- a-InGaZnO4 (cooling rate 270 K/ps), Zn atom (bonded to 4 O; 3.01 Å from the defect) at an O vacancy holding one H (charge -1; as H on metal; the missing O was bonded to 2 In, 1 Ga and 1 Zn; nearest metals In at 1.9 Å, Ga at 1.9 Å, Zn at 2.0 Å, In at 2.7 Å and Ga at 3.6 Å): HSE06 on r2SCAN geometries (remark: such values missed their lab check; a learned potential made the glass; it may ionize in a larger cell; metals trap two of the electrons, and in HSE06 such forms are almost never as stable as charge +1) zinc-67 quadrupolar coupling C_Q 24.4 MHz